Calculated properties

Calculations on Pb substituting for Sb in hexagonal Ge2Sb2Te5 (space group P-3m1) (1 in 8) with PBE (remark: doubtful: it includes the strain energy of another functional's geometry) yield a substitution energy E_sub of -0.43 eV. With r2SCAN+rVV10, we obtain for V3MoO6 (space group No. 146) (remark: doubtful: it includes the strain energy of another functional's geometry) an E_form of -2.43 eV per atom. With PBEsol, we obtain for a neutral Mg antisite on the Zn site (site 1 of 2) in ordered Mg0.5Zn0.5O (space group No. 156) (32-atom simulation cell, with respect to the elemental phases) an E_form of -2.46 eV. With PBE, we obtain for GaAl2N3 (space group P63mc) a lattice parameter along the a axis of 3.159 Å and a lattice constant c of 15.32 Å. With PET-MAD-S 1.6 (machine-learned potential), we obtain for InBP2 (space group R3m) a VRH shear modulus G of 49.51 GPa, an isotropic Young's modulus in the Voigt–Reuss–Hill (VRH) scheme of 125.1 GPa, a second-order elastic constant C11 of 132.6 GPa, a second-order elastic constant C12 of 44.55 GPa, a second-order elastic constant C13 of 58.38 GPa and a second-order elastic constant C33 of 241.8 GPa. Calculations on the (110) surface of In2TeSe (space group P4/mmm) (15.3 Å film) with r2SCAN yield a DOS near EF (about ±0.2 eV) of 0.465 states/eV per atom. With r2SCAN, we obtain for the (110) surface of TaCo2Al (space group P4/mmm) (7.9 Å film) a work function Φ of 4.60 eV. Calculations on VTaO4 (space group No. 65) with PET-OMat-S (machine-learned potential) yield a volume of 11.5 Å^3/atom. With r2SCAN, we obtain for LiGaS2(11-20) (space group No. 156) (film thickness 15.2 Å) (remark: doubtful: it includes the strain energy of another functional's geometry) an E_surf of 0.26 J/m2. With PW91, we obtain for Na (space group No. 166) a DOS near EF (about ±0.4 eV) of 0.472 states/eV per atom. Calculations on zinc-blende GaSb (space group F-43m) with r2SCAN (remark: doubtful: so small a gap may close between the k-points) yield a calculated Eg of 0.10 eV. Experiment gives GaSb (F-43m) a band gap of 0.67 eV (direct). With PET-OMat-S (machine-learned potential), we obtain for CaFe2PAs (space group No. 107) a second-order elastic constant C44 of 65.52 GPa, a Poisson's ratio (Voigt–Reuss–Hill average) of 0.199, a longitudinal sound velocity vl (polycrystalline) of 5.454 km s⁻¹, a S-wave velocity of the polycrystalline material of 3.342 km s⁻¹ and a Debye characteristic temperature from elastic data of 440.1 K.